We ran DFT-HSE06 on interstitial H near the interface of amorphous Al2O3 on amorphous InGa3Zn2O8 (0.6 Å into the amorphous InGa3Zn2O8 from interface 1, bonded to 1 O at charge +1, bonded to 1 Ga + 1 Zn at charge -1) (remark: one site in one model; a metastable level; the glass itself may hold the carrier; the H stays a proton, with its electrons on the stack's own atoms; not converged with the cell's size; its depth differs with its charge; this method missed its lab check) and found that its trap energy ET − EV for the 0/-1 transition, with respect to the a-InGa₃Zn₂O₈ valence band is 2.49 eV, its (0/-1) charge transition level below the CBM of amorphous InGa₃Zn₂O₈ is 0.37 eV, its trap energy ET − EV for the 0/-1 transition, with respect to the a-Al₂O₃ valence band is 2.23 eV and its (0/-1) charge transition level below the CBM of amorphous Al₂O₃ is 3.20 eV.

When V_O–2F complex near the interface of a-HfO₂ on a-InGa₃Zn₂O₈ (depth in a-HfO₂ = 1.0 Å, relative to interface 1) is calculated with HISS (remark: one site in one model; a metastable level in HSE06; the same calculation in HSE06 missed its lab check), the trap energy ET − EV for the +2/+1 transition, with respect to the a-InGa₃Zn₂O₈ valence band is 2.42 eV.